{"compound": "cesium trichlorostannate", "space_group": "#160", "method": "r²SCAN+rVV10", "lowest optical vibration at Γ [cm⁻¹]": 30, "highest vibration at Γ, with the longitudinal shift [cm⁻¹]": 240, "mean frequency of the polar vibrations [cm⁻¹]": 57}
{"compound": "LiSbS2", "space_group": "#15", "method": "r²SCAN+rVV10", "lowest optical vibration at Γ [cm⁻¹]": 61, "highest vibration at Γ, with the longitudinal shift [cm⁻¹]": 335}
{"compound": "TlCuThTeSe2", "space_group": "#63", "method": "r²SCAN+rVV10", "lowest optical vibration at Γ [cm⁻¹]": 18, "highest vibration at Γ, with the longitudinal shift [cm⁻¹]": 198}
{"compound": "Th(CN2)2", "space_group": "#140", "method": "r²SCAN+rVV10", "lowest optical vibration at Γ [cm⁻¹]": 96, "highest vibration at Γ, with the longitudinal shift [cm⁻¹]": 2257}
{"compound": "BaIn2Al2", "space_group": "#139", "method": "DFT (r2SCAN)", "lowest optical vibration at Γ [cm⁻¹]": -32, "highest vibration at Γ, without the longitudinal shift [cm⁻¹]": 241}
{"compound": "barium zirconium borate", "space_group": "#148", "method": "DFT (r2SCAN)", "lowest optical vibration at Γ [cm⁻¹]": 75, "highest vibration at Γ, without the longitudinal shift [cm⁻¹]": 1254}
{"compound": "Cd2Cl3", "space_group": "#12", "method": "r²SCAN+rVV10", "lowest optical vibration at Γ [cm⁻¹]": 33, "highest vibration at Γ, with the longitudinal shift [cm⁻¹]": 252}
{"compound": "Tl2ZnBr4", "space_group": "#62", "method": "r²SCAN+rVV10", "lowest optical vibration at Γ [cm⁻¹]": -19, "highest vibration at Γ, with the longitudinal shift [cm⁻¹]": 247}